Simulation summary

| formula | space group | system | functional | remark | result |
|---|---|---|---|---|---|
| LuAuS2 | P6_3/mmc, hexagonal | - | DFT (r2SCAN) | - | lattice contribution to the thermal conductivity at 300 K, maximized over direction (Boltzmann equation, r2SCAN functional) 8.65 W/(m K); κ_L(isotopically pure)/κ_L(natural) − 1 (r2SCAN, 300 K) 0.49 % |
| scheelite-type silver pertechnetate | - | - | r²SCAN+rVV10 | - | incompressibility 59 GPa |
| SrY2O2(103) | I4/mmm, tetragonal | - | r²SCAN+rVV10 | - | workfunction 2.82 eV |
| alpha-hafnium oxide phosphate | - | wavelength: 248, thickness: 2000, diameter: 80, bias: 5, gap: HSE06, bands: semilocal, hole mobility: 1 | a photodiode's simulation (drift-diffusion from r²SCAN and HSE06, with an input set by hand) | with an input set by hand | QE at 248 nm 0.00 %; bandwidth-efficiency product 0.00 GHz |
| MnFeSi2 | P2_1, monoclinic | - | r²SCAN, Reuss's bound at 300 K | - | B_R (300 K, r2SCAN) 172.6 GPa |
| wurtzite-derived zinc silicon nitride | - | - | DFT (r2SCAN) | - | lattice contribution to the thermal conductivity at 300 K, maximized over direction (Boltzmann equation, r2SCAN functional) 60.24 W/(m K) |
| beta-magnesium molybdate | - | - | hybrid DFT (HSE06) | - | total magnetic moment per atom 0.00 μB/atom |
| Rb2Li2GeO4 | P-1, triclinic | - | the Bethe-Salpeter equation for an X-ray absorption spectrum (on r²SCAN's bands) | at one of O's 4 sites | BSE absorption cross-section at the first O K-edge peak 1.28 Mb |
| Li4CaP2 | R-3m, rhombohedral | - | G0W0@r²SCAN | - | calculated smallest direct gap from G0W0 with spin-orbit coupling 3.21 eV; lowest direct bandgap relative to the fundamental bandgap (one-shot GW with spin-orbit interaction) 0.94 eV |
| Ta2NbMoTe8 | Imm2 | - | vdW-DF3-opt2 | - | calculated energy gap 0.00 eV |
| AgAlSeS | Cc, monoclinic | - | Boltzmann equation in r²SCAN+rVV10 | - | ratio of coherence conductivity κ_c to total lattice thermal conductivity κ_L at 300 K (BTE with the r2SCAN functional) 17.33 %; κ_ph anisotropy ratio (max/min, 300 K, r2SCAN-BTE) 1.27; 300 K lattice thermal conductivity (LTC) in the lowest-κ direction from r2SCAN Boltzmann transport calculations 0.67 W/(m K); average phonon broadening relative to mode frequency at 300 K from the BTE with the r2SCAN functional 4.41 %; BTE-calculated mean phonon thermal conductivity κ_ph at 300 K using the r²SCAN functional 0.73 W/(m K) |
| ErFe4B | P6/mmm, hexagonal | - | DFT (r2SCAN) | - | formation energy from the elements -0.20 eV/atom |